First-principles data

At the SevenNet-0+D3(BJ) (machine-learned potential) level, In2SSe [P-3m1] shows a C44 of 8.10 GPa and a polycrystalline Poisson's ratio ν (Hill average) of 0.326.
At the PET-OMAD-S (machine-learned potential) level, C2MoSi [P63mc] shows a C44 of 49.45 GPa, a polycrystalline Poisson's ratio ν (Hill average) of 0.340, a longitudinal sound velocity v_l (polycrystalline) of 7.625 km s⁻¹, a transverse acoustic velocity v_T in polycrystalline form of 3.754 km s⁻¹ and a Debye temperature Θ_D from the average sound velocity of 556.9 K.
At the SevenNet-l3i5 (machine-learned potential) level, Cd2S3Te2Zn3 [R3m] shows a C44 of 15.06 GPa.
At the MACE-MPA-0 (machine-learned potential) level, Pb5S3Te2 [R-3m] shows a C44 of 31.76 GPa.
At the MACE-MPA-0 (machine-learned potential) level, CoNiSi6Ti [P3m1] shows a C44 of 76.02 GPa and a polycrystalline Poisson's ratio ν (Hill average) of 0.302.
At the MACE-MPA-0 (machine-learned potential) level, NbVN2 [P3m1] (remark: doubtful: it relaxed to a cell whose proportions differ from the given one's by over 8%) shows a C44 of 40.43 GPa, a polycrystalline Poisson's ratio ν (Hill average) of 0.403, a longitudinal sound velocity v_l (polycrystalline) of 6.132 km s⁻¹, a transverse acoustic velocity v_T in polycrystalline form of 2.469 km s⁻¹ and a Debye temperature Θ_D from the average sound velocity of 365.0 K.
According to MACE-MPA-0 (machine-learned potential), In2GaAlSb4 [P3m1] has a C44 of 18.82 GPa, a polycrystalline Poisson's ratio ν (Hill average) of 0.294, a H_V (empirical estimate) of 3.168 GPa, a longitudinal sound velocity v_l (polycrystalline) of 3.744 km s⁻¹, a transverse acoustic velocity v_T in polycrystalline form of 2.022 km s⁻¹ and a Debye temperature Θ_D from the average sound velocity of 209.7 K.
At the DFT (PBEsol) level, AlGaO3 [R-3c] shows a C44 of 91.14 GPa.